DFT results

Calculations on the reaction O-H* + SiMe(OMe)3 → O-SiMe(OMe)2* + MeOH (first ligand exchange) on SiO2 (amorphous, OH coverage 4.1 nm⁻²) (1.45 nm² cell) with r2SCAN+rVV10 (remark: one patch of a glass that a learned potential made) yield a length of the newly formed Si–O bond in the product of 1.63 Å.

With r2SCAN+rVV10, we obtain for the etch step (*Si)3SiH + H2O(g) + H2O(g) → (*Si)3Si(OH) + H2(g) + H2O(g) (H2O replacing H, with a second H2O as the proton's relay) on Si(111) whose top-layer Si atoms each carry one H (1.15 nm² cell) a length of the newly formed Si-O bond in the product of 1.66 Å.